Simulation summary

DFT-r2SCAN run on Zr3SiN (100) surface (Cmcm), 3.4 Å slab finished: average nearest-neighbour interatomic distance = 2.211 Å, slab thickness between the outermost nuclei = 2.483 Å, minimum atomic pair distance r_min = 2.027 Å
HISS run on TiPt5 (Cmmm), (100) surface, 3.9 Å film finished: N(E) within ~0.2 eV of E_F = 0.345 states/eV per atom
r²SCAN+D3(BJ) run on SrSnO3 (strontium stannate) (Cmcm) finished: E_f = -2.48 eV per atom
N12-SX run on Na2BaMgP2O8 (P-3) finished: theoretical max. energy gap near E_F = 7.459 eV, theoretical HOMO-LUMO gap = 7.459 eV
MACE-MPA-0 (machine-learned potential) run on MgYAg2 (P4/mmm) finished: volume = 21.4 Å³/atom
GW (G0W0 from r²SCAN) run on In4Ga4SSe7 (P1), neutral S-on-Se antisite (site 1 of 7), 32-atom cell finished: theoretical max. energy gap near E_F = 1.592 eV, theoretical HOMO-LUMO gap = 1.592 eV
DFT-r2SCAN run on TlCr3Se5 (P-1), Ni substituting for Cr (site 3 of 4), 1 in 12 finished: N(E) within ~0.4 eV of E_F = 0.188 states/eV per atom, spin polarization near E_F = 86.83 %, total magnetic moment per cell = 34 μ_B, max. atomic spin moment m_s = 3.145 μ_B
DFT (LDA) run on FeNiZn2 (P4/mmm) finished: theoretical band gap E_g = 0.00 eV
DFT-r2SCAN run on Pd3Cd (Pm-3m) finished: N(E) within ~0.4 eV of E_F = 0.831 states/eV per atom
MS-B86bl run on HfTaFe4 (F-43m), Al substituting for Fe, 1 in 16 (remark: doubtful) finished: total magnetic moment per cell = 24 μ_B
DFT-PBEsol run on Ca3Gd4O9 (R3) finished: max. atomic spin moment m_s = 6.838 μ_B
DFT-PBEsol run on Cd5ZnS6 (Pm), Al substituting for Cd (site 1 of 5), substitution level 1/20 (remark: doubtful) finished: ΔE_sub = -0.01 eV
DFT-r2SCAN run on FePt3 (100) surface (I4/mmm), 7.7 Å slab finished: specific surface energy = 2.13 J/m^2
DFT-r2SCAN run on Cs2BeO2 (C2/m), neutral vacancy on the O sublattice (next to 2 Be), supercell size: 30 atoms finished: theoretical max. energy gap near E_F = 1.858 eV, theoretical HOMO-LUMO gap = 1.247 eV
MS-B86bl run on Pd2AgSn2 (P-3m1) finished: N(E) within ~0.2 eV of E_F = 0.302 states/eV per atom
DFT-HSE06 run on PbSn5Se6 (C2/m), neutral F in an interstitial position, 36-atom host supercell, chemical potentials taken from the elemental phases (remark: doubtful: it includes the strain energy of another functional's geometry) finished: ΔE_f = -2.39 eV